Simulation summary

According to DFT (r2SCAN), the (C_O–Si_Hf) defect complex in monoclinic hafnium(IV) oxide (P2_1/c, monoclinic) (on the O site with 4 Hf neighbours at a mean 2.20 Å, net spin 0 μB at charge 0 and 1 μB at charge -1) (remark: it has rearranged away from the named sites; one charge is never the lowest (negative U); a lower electronic state was found; such energies were too low in their lab check) has a vertical photoionization energy (electron release from charge -1) of 3.97 eV.
According to HISS, Os on Ti's site in rutile TiO2 (P42/mnm) (net spin 1 μB at charge -1 and 0 μB at charge -2) (remark: the spin is unsure; a lower electronic state was found; depends on the cell's size; such values missed their lab check) has a vertical photoionization energy (electron release from charge -2) of 0.93 eV.
At the DFT (r2SCAN) level, the (C_N–V_N) defect complex in β-trisilicon tetranitride (on the N site with 3 Si neighbours at a mean 1.74 Å and the N site with 3 Si neighbours at a mean 1.74 Å, net spin 0 μB at charge -2 and 1 μB at charge -3) (remark: the pair isn't bound at some charges; such energies were too low in their lab check) shows a vertical photoionization energy (electron release from charge -3) of 1.00 eV and a vertical emission energy if radiative (hole capture at charge -3) of 3.99 eV.
At the HISS level, Y on Zr's site in monoclinic ZrO2 (P21/c) (net spin 1 μB at charge 0 and 0 μB at charge -1) (remark: the same atoms are lower as another defect; the host also self-traps holes; such values missed their lab check) shows a vertical photoionization energy (hole release from charge 0) of 2.52 eV.
According to hybrid DFT (HSE06), the Cd_Ga defect in β-gallium sesquioxide (on the Ga site with 6 O neighbours at a mean 2.00 Å, net spin 2 μB at charge +1 and 1 μB at charge 0) (remark: the host also self-traps holes; such energies were too low in their lab check) has a vertical photoionization energy (hole release from charge +1) of 1.31 eV.
According to DFT (r2SCAN), the P_Si defect in zircon (ZrSiO4) (net spin 1 μB at charge 0 and 0 μB at charge -1, in a metastable form at charge 0) (remark: one charge is never the lowest (negative U); it has rearranged away from the named sites; a lower electronic state was found; such energies were too low in their lab check) has a vertical photoionization energy (electron release from charge -1) of 4.09 eV and a vertical emission energy if radiative (hole capture at charge -1) of 1.14 eV.
According to hybrid DFT (HSE06), the N_O defect in rutile germanium(IV) oxide (net spin 0 μB at charge +5 and 1 μB at charge +4, in a metastable form at charge +4) (remark: it has rearranged away from the named sites; the same atoms are lower as another defect; an unsure charge correction; such energies were too low in their lab check) has a vertical photoionization energy (electron release from charge +4) of 2.84 eV and a vertical emission energy if radiative (hole capture at charge +4) of 0.93 eV.
At the DFT (r2SCAN) level, the C_i defect in zinc-blende gallium monoarsenide (F-43m, cubic) (net spin 2 μB at charge 0 and 1 μB at charge -1) (remark: the spin is unsure; such energies were too low in their lab check) shows a vertical photoionization energy (electron release from charge -1) of 0.48 eV and a vertical emission energy if radiative (hole capture at charge -1) of 0.48 eV.
At the HISS level, the (Hf_Al–H_i) defect complex in α-aluminum(III) oxide (R-3c, rhombohedral) (net spin 1 μB at charge -1 and 0 μB at charge -2, in a metastable form at charge -1) (remark: such values missed their lab check) shows a vertical photoionization energy (electron release from charge -2) of 3.59 eV and a vertical emission energy if radiative (hole capture at charge -2) of 5.85 eV.
At the DD-r²SCAN level, the (H_i–O_i) defect complex in cubic diindium trioxide (net spin 1 μB at charge +2 and 0 μB at charge +1, in a metastable form at charge +2) (remark: the pair isn't bound at some charges; the host also self-traps holes; such values missed their lab check) shows a vertical photoionization energy (hole release from charge +2) of 2.35 eV.
According to HISS, the (Sb_Si–Te_Si) defect complex in diamond cubic elemental silicon (Fd-3m, cubic) (net spin 0 μB at charge +1 and 1 μB at charge 0) (remark: it has rearranged away from the named sites; depends on the cell's size; such values missed their lab check) has a vertical photoionization energy (electron release from charge 0) of 0.10 eV, a vertical emission energy if radiative (hole capture at charge 0) of 1.31 eV and a vertical photoionization energy (hole release from charge +1) of 1.38 eV.
According to HISS, interstitial C next to interstitial O in 4H-SiC (P63mc) (net spin 1 μB at charge -1 and 0 μB at charge -2) (remark: such values missed their lab check) has a vertical photoionization energy (electron release from charge -2) of 1.30 eV and a vertical emission energy if radiative (hole capture at charge -2) of 2.38 eV.